{"formula": "hydroxylated monoclinic HfO2(-111), with 2.3 terminal OH and 2.3 bridging OH per nm²", "case": "O atom (in H3OSi; bonded to H and Si, and to Hf of the surface) of the adsorbed product of the step O-SiH2(NEt2)* + H2O → O-SiH2(OH)* + HNEt2 (earlier: SiH2(NEt2)2 binds at O-H and loses NEt2 as HNEt2), coverage 0.76 per nm²", "xc": "r2SCAN ΔSCF on r2SCAN+rVV10 geometries", "remark": "its lab check passed, but had no case like this; the product may have lower forms", "O 1s core-level binding energy (CLBE, from the surface's pre-adsorption vacuum level, aligned to one measured peak) [eV]": 537.78, "O 1s core-level shift with respect to the substrate line [eV]": 2.57, "initial-state contribution to the O 1s core-level shift relative to the substrate peak [eV]": 1.06, "O 1s final-state shift vs. the substrate line [eV]": 1.51}
{"formula": "low-cristobalite SiO2 (101) facet terminated by single silanols at 4.9/nm²", "case": "surface O atom (bonded to Si, and to Ga of the adsorbate; 0.3 Å below the adsorbate-free surface's top heavy atom) beside the adsorbed product of the step O-GaCl2* + H → O-GaCl* + HCl (earlier: GaCl3 monomer binds at O-H and loses Cl as HCl), coverage = 0.61/nm2", "xc": "PBEsol ΔSCF on r2SCAN+rVV10 geometries", "remark": "its lab check passed, but had no case like this; the product may have lower forms", "O 1s core-level binding energy (CLBE, from the surface's pre-adsorption vacuum level, aligned to one measured peak) [eV]": 536.81, "O 1s core-level shift with respect to the substrate line [eV]": -1.13}
{"formula": "hydroxylated anatase TiO2(001) slab with 4.7 terminally bound OH per nm² of surface", "case": "O atom (in C2H5O; bonded to C, and to Ti of the surface; accepting an H bond from O) of the adsorbed product of the step OH* + EtOH → OEt* + H2O, coverage = 0.78/nm2", "xc": "PBEsol ΔSCF on r2SCAN+rVV10 geometries", "remark": "the real surface's full reconstruction is left out; the product may have lower forms", "O 1s core-level binding energy (CLBE, from the surface's pre-adsorption vacuum level, aligned to one measured peak) [eV]": 536.90, "O 1s core-level shift with respect to the substrate line [eV]": 1.21}